Computed values

DFT-PBE gives a neutral W vacancy in WAlBi (I4mm) (27-atom cell, from the pure elements) a formation energy of -0.40 eV.
MACE-MPA-0 (machine-learned potential) gives a neutral Si interstitial in GeSi11 (Cm) (36-atom cell, Si-rich) a formation energy of 2.49 eV.
DFT-PBEsol predicts that a neutral O monovacancy in CrGaO₃ (R3c, no. 161) (40 atoms per supercell, pure elements as reference) has a formation energy of 4.84 eV.
DFT-r2SCAN predicts that a neutral Si monovacancy (next to 4 Si and 8 Ti) in NbTi₃Si₄ (Pmmm, no. 47) (32 atoms per supercell, pure elements as reference) has a formation energy of 1.91 eV.